Calculated properties

Al4Pt3Rh (R3) was studied in rev-vdW-DF2, where its density of states N(E) averaged over approximately EF ± 0.4 eV equals 0.412 states/eV per atom. Re substituting for Ge in GeS2 (P42/nmc) (1 in 8) was studied in r2SCAN+D3(BJ) (remark: doubtful: the moment doesn't fit the electron count, so bands are partly filled on this k-mesh), where its cell spin magnetic moment equals 0.852 Bohr magnetons and its maximum local spin moment equals 0.413 Bohr magnetons. Within PBEsol, a (110) film of PdAl (about 10 Å thick) is found to have a density of states N(E) averaged over approximately EF ± 0.2 eV of 0.431 states/eV per atom. Sb_Ag in chalcopyrite GaAgSe2 (1 in every 8 substituted) was studied in r²SCAN, where its average distance from the dopant site to its 4 nearest neighbors equals 2.796 Å and its relative variation of the volume per atom equals 1.299 %.